Simulation summary

## Rh (space group Fm3̄m), free-standing [110] NW (diameter 0.96 nm), 14 atoms per unit cell
r2SCAN results
remark: not checked against measurements; magnetic here, unlike the bulk, perhaps spuriously
per-atom excess energy E_exc vs. bulk (0 K): 0.921 eV per atom
excess energy per unit nominal surface area at 0 K: 2.56 J/m2

## a-In-Ga-O (cation ratio In:Ga = 2:1), In atom (neighbours O at 2.10, 2.10, 2.12, 2.15, 2.27 and 2.56 Å; nearest metal Ga at 3.29 Å), sample 2, generated by quenching, no defect introduced
LAK ΔSCF on r2SCAN geometries results
remark: not checked against measurements; a learned potential made the glass
indium 3d core-level binding energy minus its mean value in the film without defects: -0.09 eV

## the gas-phase dissociative electron attachment e⁻ + GeF(NH2)3 → Ge(NH2)3⁻ + F
ωB97M-V//ωB97X-D3(BJ) results
remark: not checked against measurements
thermochemical threshold Eth(0 K): 4.07 eV

## GaN, vacancy-Sn pair (V(Ga)–Sn(Ga)), spin magnetic moments of 3 and 2 μB in charge states +1 and 0, respectively
r2SCAN results
remark: the spin is unsure; the carrier moves to other atoms on the way, and a lower barrier may exist; such barriers missed their lab check, and real ones can be far lower
Eb (Marcus), electron capture, q = +1: 1.58 eV

## dissociative electron capture by AlO(OH) in the gas phase giving AlO + OH⁻
PBE0-D3(BJ)//ωB97X-D3(BJ) results
remark: not checked against measurements
thermochemical threshold Eth(0 K): 3.00 eV

## otherwise clean 2×1-reconstructed Si(001) under an in-plane strain of +3.0%, reaction H* + H* → H2(g) (recombinative desorption) at the two atoms of one dimer (Si-H and Si-H), A = 2.51 nm² per surface cell
transition-state theory on r2SCAN+rVV10 results
remark: this method missed its lab check on barriers
lg(k/s⁻¹) at 400 °C: -4.6
lg(k/s⁻¹) at 600 °C: -0.5
lg(k/s⁻¹) at 800 °C: 2.2
lg(k/s⁻¹) at 1000 °C: 4.0

## ZrF₄(1̄11) in the β phase, reaction Zr* + F* + HBr(g) → ZrBr* + HF(g) at a top Zr atom (originally bonded to 6 F), surface area of 1.80 nm² per cell
HSE06-D3(BJ)//r2SCAN+rVV10 results
remark: not checked against measurements
reaction energy ΔE for taking up the ligand: 0.17 eV

## amorphous InGaZnO4 (cooled at 3 K/ps), O atom (bonded to 2 In and 1 Zn; 3.06 Å from the defect) at interstitial H (charge -1; as H on metal; nearest metals Zn at 1.8 Å, In at 2.0 Å, In at 2.4 Å, Ga at 2.7 Å and Ga at 2.7 Å)
r2SCAN results
remark: not checked against measurements; a learned potential made the glass; usually not the lowest form at this charge; without the cell's charged background, about 0.2 eV higher per unit of positive charge; with the core hole its sign may differ
O 1s binding energy shift in the initial-state approximation, relative to the O mean in the pristine film: -0.45 eV
O 1s BE shift (initial state only, same atom, defective minus pristine): 0.03 eV

## GaAs (space group F4̄3m), (111) coherent twin boundary, rotation-type twin, equibiaxial in-plane tensile strain of 2%, twin-to-twin separation 36 Å
TASK on r2SCAN geometries results
remark: not checked against measurements; a shift away from the gap comes only from the repetition
theoretical narrowing of the energy gap Eg: -0.012 eV
valence band maximum relative to that of the perfect crystal: -0.003 eV
conduction band offset relative to the perfect crystal (positive upward): 0.008 eV

## Al5Mo (space group R-3c), interstitial Mo
r2SCAN + transition-state theory with r2SCAN vibrations results
remark: this method missed its lab check on diffusion in compounds; its lowest form is Mo on Al's site plus Al interstitial; a lower path may exist
log10(D_defect,c / cm² s⁻¹) at 300 °C: -11.9

## gas-phase dissociation TaCl4(OEt) → TaCl3(OEt) + Cl
ωB97M-V//ωB97X-D3(BJ) results
remark: not checked against measurements
ΔE_diss(0 K): 3.83 eV

## dissociative attachment of a free electron to GaBrI (gas phase, products GaBr⁻ and I)
B2GP-PLYP-D3(BJ)//ωB97X-D3(BJ) results
remark: not checked against measurements
thermochemical threshold Eth(0 K): 0.72 eV